Q: What does r²SCAN+rVV10 give for trimethylindium adsorbed on a full inhibitor layer of (dimethylamino)trimethylsilane (bound by SiMe3(NMe2) + H* → SiC3H9* + C2H7N; 2.5 per nm²), less one molecule per cell, on amorphous HfO2 surface bearing 6.7 OH groups per nm² (1.19 nm² of surface per supercell) (remark: one patch of a glass that a learned potential made)?
A: The shortest distance from the molecule's In to the surface's O is 2.36 Å, the height of the precursor In atom above the topmost heavy atom of the undisturbed layer is -3.2 Å and the net Bader charge of the adsorbed molecule is -0.05 e.